DFT results

crystal & case & theory & remark & result \\
\hline
isolated neutral Ga–Ta diatomic system & lowest potential curve found, separated-atom asymptote set to zero & scalar-relativistic PBE0 & not checked against measurements; lacks spin-orbit coupling, which matters here & interatomic potential energy U(r) at r = 1 Å 168.0 eV; interatomic potential energy U(r) at r = 1.1 Å 106.1 eV; interatomic potential energy U(r) at r = 1.2 Å 67.81 eV; interatomic potential energy U(r) at r = 1.3 Å 43.84 eV; interatomic potential energy U(r) at r = 1.4 Å 28.27 eV; interatomic potential energy U(r) at r = 1.5 Å 18.19 eV \\
gaseous ZrCp2(OtBu)2 & - & PBE0-D3(BJ) & - & minimum Zr-C distance from the central atom to a ligand 2.565 Å; maximum centre–ligand Zr–C bond distance 2.583 Å; Zr-O bond length (central atom to ligand) 1.931 Å; intrinsic atomic orbital charge on the central Zr 1.44 e; Bader charge of the central Zr atom 2.39 e \\
gaseous TaOI⁻ & doublet, anion of: iodooxotantalum & ωB97X-D3(BJ) & - & distance between Ta and O 1.726 Å; distance between Ta and I 2.745 Å; angle subtended at Ta by I and O 126 degrees \\
SiMe3(OEt) adsorbed on bare monoclinic WO3(001) & coverage 0.92 per nm², intact & r2SCAN+rVV10 & at best metastable, as a reacted form is lower in r2SCAN+rVV10 & shortest bond from adsorbate H to surface W 2.61 Å; maximum adsorption-induced Si–C bond length change 0.011 Å \\